When Ag1 Al3 Cu1 [P2/m] (+0.5% uniaxial strain along [100]) is calculated with GGA-PBEsol, the D(E) averaged from about 0.2 eV below to about 0.2 eV above E$_F$ is 0.272 states/eV per atom, the energy relative to the unstrained structure is 0.164 meV per atom and the σ (uniaxial, tension positive) is 0.643 GPa.
When Al1 B1 Bi1 Pd6 [P$\bar{6}$] is calculated with LDA, the D(E) averaged from about 0.2 eV below to about 0.2 eV above E$_F$ is 0.311 states/eV per atom.
When ordered NbW$_{0.5}$Mo$_{0.5}$ [Pmm2] (at 4 GPa) is calculated with WC, the D(E) averaged from about 0.2 eV below to about 0.2 eV above E$_F$ is 0.576 states/eV per atom.
We ran vdW-DF-C09 on As1 Cu1 Hg1 [P4/nmm] (at 1.5 GPa) and found that its D(E) averaged from about 0.2 eV below to about 0.2 eV above E$_F$ is 0.333 states/eV per atom.
We ran LDA on NiAs-type SnCu (at 6 GPa) and found that its D(E) averaged from about 0.2 eV below to about 0.2 eV above E$_F$ is 0.311 states/eV per atom and its mean carrier speed at the Fermi energy is 11.73 10⁵ m/s.
We ran GGA-PBE on Nb2 P3 Ta1 [Immm] and found that its D(E) averaged from about 0.2 eV below to about 0.2 eV above E$_F$ is 0.681 states/eV per atom.
When Cd1 Li1 [R$\bar{3}$m] is calculated with GGA-PBEsol, the D(E) averaged from about 0.2 eV below to about 0.2 eV above E$_F$ is 0.358 states/eV per atom.
When W2Mo3 [R-3m] (at 2.5 GPa) is calculated with GGA-PBEsol, the D(E) averaged from about 0.2 eV below to about 0.2 eV above E$_F$ is 0.774 states/eV per atom.
When Ge2 Ir1 Pt3 Si2 [Pm] (-1.5% biaxial strain in the (010) plane) is calculated with LDA, the D(E) averaged from about 0.2 eV below to about 0.2 eV above E$_F$ is 0.240 states/eV per atom.
When C2 Si2 Sn1 Ti1 [P3m1] is calculated with LDA, the D(E) averaged from about 0.2 eV below to about 0.2 eV above E$_F$ is 0.484 states/eV per atom, the largest single-site spin moment (m$_{max}$) is 0.001 μB and the spin polarization P close to the Fermi level is 16.24 %.
When Mn1 W4 [R$\bar{3}$m] (at 4.5 GPa) is calculated with GGA-PBE, the D(E) averaged from about 0.2 eV below to about 0.2 eV above E$_F$ is 1.089 states/eV per atom.
When ordered Ba$_{0.5}$Sr$_{0.5}$Ga$_2$ [Pmmm] (on the lattice of BaCaGa4) is calculated with GGA-PBE, the D(E) averaged from about 0.2 eV below to about 0.2 eV above E$_F$ is 0.516 states/eV per atom.
When Co1 Mo2 Ru1 Ta4 [R$\bar{3}$m] (+2% biaxial strain in the (0001) plane) is calculated with GGA-PBEsol, the D(E) averaged from about 0.2 eV below to about 0.2 eV above E$_F$ is 0.464 states/eV per atom, the spin polarization P close to the Fermi level is 43.72 %, the largest single-site spin moment (m$_{max}$) is 1.041 μB, the energy relative to the unstrained structure is 14.74 meV per atom and the average of the two in-plane principal stresses (tension taken as positive) is 7.690 GPa.
We ran revPBE on Ag2 Pd1 Sn1 [Pm] and found that its D(E) averaged from about 0.2 eV below to about 0.2 eV above E$_F$ is 0.355 states/eV per atom.
We ran rev-vdW-DF2 on ordered Hf$_{0.5}$Zr$_{0.5}$ [P$\bar{6}$m2] (at 3 GPa) and found that its D(E) averaged from about 0.2 eV below to about 0.2 eV above E$_F$ is 0.892 states/eV per atom and its mean carrier speed at the Fermi energy is 3.080 10⁵ m/s.
We ran r2SCAN+rVV10 on C1 N1 Nb1 V1 [P3m1] (+3% biaxial strain in the (11-20) plane) and found that its D(E) averaged from about 0.2 eV below to about 0.2 eV above E$_F$ is 0.519 states/eV per atom and its mean carrier speed at the Fermi energy is 3.309 10⁵ m/s.